DFT results

SnWO5 in Pm, +2.4% uniaxial strain along [100]
functional: DFT-PBEsol
volume: 14 Å^3/atom